Computed values

[r2SCAN+rVV10//rev-vdW-DF2] reaction Ru(CH3)Cp(CO)2* + O* → Ru(cyclo[CCHCHCHCH])(CH3)(CO)2* + OH* on Ru(0001) precovered with 10.1 O per nm², periodic surface cell of 1.59 square nanometres (remark: the same calculation in rev-vdW-DF2 missed its lab check on clean surfaces' barriers): activation energy Ea (reference: reactants adsorbed separately) = 1.69 eV
[r2SCAN+rVV10] (101)-oriented alpha-cristobalite SiO₂ with 4.9 Q3 Si-OH surface sites per nm², gain peak (mostly the antisymmetric C-H stretch of CH3 bonded to Si) in the infrared difference spectrum (after less before, reacting groups only, field normal to the surface, 20 cm-1 line width) of the step O-H* + SiMe3(OMe) → O-SiMe2(OMe)* + CH4, slab model with a cell area of 1.6 nm² (remark: such values missed their lab check in r2SCAN+rVV10; the product may have lower forms): vibrational frequency in the harmonic approximation = 3104 cm^-1
[r2SCAN molecular dynamics] β-Si₃N₄(0001) with 6.0 NH₂ and 6.0 NH per nm² after 4.0 NH₂ per nm² were exchanged for F, one impact of a neutral 50 eV Ar atom, along the normal, aimed 0.1 Å from the highest Si atom, closest distance of the line 0.54 Å to H 0.8 Å above the top and 0.95 Å to N at the top, with the slab at 0 K, depths taken from the host's highest atom, positive beneath, negative above (remark: one trajectory, not a mean): net potential-energy increase ΔEp after 166.9 fs = 20.09 eV, net potential-energy increase ΔEp after 328.8 fs = 13.62 eV
[optB88-vdW//rev-vdW-DF2] surface reaction Ta(CH₃OH)(CH₃O)₃N* → Ta(CH₃O)₃N* + CH₃OH* on the N termination of ε-phase TaN(101̄1) (remark: the same calculation in rev-vdW-DF2 missed its lab check): Ea from the adsorbed reactant = 0.30 eV
[PBEsol on rescaled r2SCAN geometries] Ni2Al3 (P-3m1), C trapped at a vacancy of Ni (remark: not checked against measurements): common logarithm of the vacancy content per matrix atom that puts half of the C in C–vacancy complexes at 400 °C = -7.8, common logarithm of the vacancy content per matrix atom that puts half of the C in C–vacancy complexes at 800 °C = -4.8
[r2SCAN+rVV10] Al- and Cl-doped o-ZrO₂ (Pca2₁), Al on 6.25% of cation sites and Cl on 3.12% of anion sites, no applied stress, one quasirandom Zr₃₀Al₂O₆₂Cl₂ supercell, single-domain homogeneous reversal, Pbcm-mediated, O crossing from one side of the cation planes to the other (remark: this method missed its lab check; real films switch at far lower fields): homogeneous-switching coercive field from the path's steepest slope, forward = 16.4 MV/cm, backward intrinsic coercive field (maximum-slope estimate from the switching path) = 16.4 MV/cm
[PW6B95-D3(BJ)//ωB97X-D3(BJ) (ωB97X-V for some structures)] gas-phase ligand exchange MoO2(acac)2 + BH3 → MoH(O)2(acac) + BH2OC(CH3)(CHC(CH3)(O)), acac: acetylacetonate (remark: not checked against measurements): H(TS) − ΣH(isolated starting reactants) at 298 K for step 1 of 2 on the singlet path = -28.5 kJ mol⁻¹
[PBEsol on HSE06 geometries] wurtzite GaN (P63mc), interstitial Pt, charge +1, spin 1/2, about C1 symmetry, nucleus: Ga with 4 N at 1.89 to 2.05 Å and 1 Pt at 2.48 Å, 2.48 Å from the atom with the most spin: ⁶⁹Ga quadrupole coupling constant = -29.5 MHz, spin-up minus spin-down electron count in the atom's Voronoi cell = 0.008 electrons